DFT results

r²SCAN predicts that an interstitial Rh atom in monoclinic HfO2 (P21/c) (net spin 0 μB at charge +1 and 1 μB at charge 0) (remark: one charge is never the lowest (negative U); the host also self-traps holes; such energies were too low in their lab check) has a vertical transition energy for radiative hole capture, initial charge state 0 of 2.03 eV.